{"formula": "bare Mo(110)", "case": "N atom (bonded to 2 C and Si, and to Mo of the surface; one of 2 alike) of intact adsorbed SiMe2(NMe2)2, coverage 0.89 per nm²", "xc": "PBEsol ΔSCF on r2SCAN+rVV10 geometries", "remark": "its lab check passed, but had no case like this; at best metastable, as a reacted form is lower", "N 1s core-level binding energy relative to EF (calibrated against one experimental peak) [eV]": 399.96}
{"formula": "gaseous GaF3(C2H4)", "xc": "PBE0-D3(BJ)", "permanent electric dipole moment [D]": 4.57, "highest occupied molecular orbital (HOMO) energy [eV]": -9.98, "calculated HOMO-LUMO separation [eV]": 7.89, "E_ZPE [kJ mol⁻¹]": 156.7, "S⦵(298 K) [J/(mol K)]": 387, "harmonic IR peak position of the most intense band [cm^-1]": 710}